Calculated properties

At the HSE06-D3(BJ) on r2SCAN+rVV10 geometries level, one F atom on free-standing graphene with a Stone-Thrower-Wales defect (remark: r2SCAN+rVV10 missed the one such barrier measured; bonds of the sheet break open; partly strain, at r2SCAN+rVV10's lattice constant) shows an E$_{TS}$ for permeation (relative to the free atom) of 3.42 eV, a saddle-point energy for passage through the sheet, referenced to ½ F$_2$ of 4.18 eV and an energy relative to an adatom on the pristine sheet, at the transition state for passing through of 4.66 eV.